When tulameenite (CuPt₂Fe) is calculated with PBEsol, the net spin moment is 1.0 μ_B/atom.

We ran HSE06 on a sheet of zirconium titanium tin sulfide ZrTiSn₂S₈ (biaxial in-plane strain ε = -3%) and found that its calculated energy gap is 0.8 eV.